Calculated properties

the gas-phase dissociative ionization e⁻ + SiF(NH2)2 → SiF(NH2)⁺ + NH2 + 2 e⁻; B2GP-PLYP-D3(BJ)//ωB97X-D3(BJ) (remark: not checked against measurements); thermochemical threshold energy at 0 K 11.72 eV
the gas-phase dissociative ionization e⁻ + Ir(EtCp)(C2H4)2 → Ir(EtCp)(C2H4) + C2H4⁺ + 2 e⁻; B2GP-PLYP-D3(BJ)//ωB97X-D3(BJ) (remark: not checked against measurements); thermochemical threshold energy at 0 K 12.49 eV
gas-phase dissociative electron attachment e⁻ + Zn(OEt) → Zn + OEt⁻; CCSD(T)//ωB97X-D3(BJ) (remark: not checked against measurements); thermochemical threshold energy at 0 K -0.36 eV
gas-phase dissociative ionization e⁻ + GaH(NEtMe) → GaH⁺ + NEtMe + 2 e⁻; r2SCAN-D4//ωB97X-D3(BJ) (remark: not checked against measurements); thermochemical threshold energy at 0 K 10.02 eV
the gas-phase dissociative ionization e⁻ + SiHFBrI → SiFBrI⁺ + H + 2 e⁻; PBE0-D3(BJ)//ωB97X-D3(BJ) (remark: not checked against measurements); thermochemical threshold energy at 0 K 11.40 eV
Br⁺ fragment ion production via e⁻ + SBr2 → SBr + Br⁺ + 2e⁻ in the gas phase; r2SCAN-D4//ωB97X-D3(BJ) (remark: not checked against measurements); thermochemical threshold energy at 0 K 13.91 eV
electron-induced dipolar dissociation of gaseous AsFBr2 into Br⁻ and AsFBr⁺; CCSD(T)//ωB97X-D3(BJ) (remark: not checked against measurements); thermochemical threshold energy at 0 K 8.03 eV
gas-phase dissociative electron attachment e⁻ + AlMe(NH2) → AlMe + NH2⁻; B2GP-PLYP-D3(BJ)//ωB97X-D3(BJ) (remark: not checked against measurements); thermochemical threshold energy at 0 K 2.36 eV
gas-phase dissociative ionization e⁻ + TaCl4(OEt) → TaCl3(OEt) + Cl⁺ + 2 e⁻; ωB97M-V//ωB97X-D3(BJ) (remark: not checked against measurements); thermochemical threshold energy at 0 K 16.81 eV
gas-phase electron-impact dissociative ionization e + SnCl2(CO) → SnCl2⁺ + CO + 2e; r2SCAN-D4//ωB97X-D3(BJ) (remark: not checked against measurements); thermochemical threshold energy at 0 K 10.02 eV
H⁺ fragment ion production via e⁻ + HNO → NO + H⁺ + 2e⁻ in the gas phase; r2SCAN-D4//ωB97X-D3(BJ) (remark: not checked against measurements); thermochemical threshold energy at 0 K 15.49 eV
gas-phase dissociative electron attachment e⁻ + InCl2(NMe3) → InCl(NMe3) + Cl⁻; B2GP-PLYP-D3(BJ)//ωB97X-D3(BJ) (remark: not checked against measurements); thermochemical threshold energy at 0 K -1.20 eV